Simulation summary

WC predicts that ZnPdCu<sub>2</sub> (P4/mmm) (remark: doubtful: the cell and its end members may not have kept one structure) has an alloy formation enthalpy from the Pm-3m parent compounds PdCu and ZnCu of -155.0 meV atom⁻¹.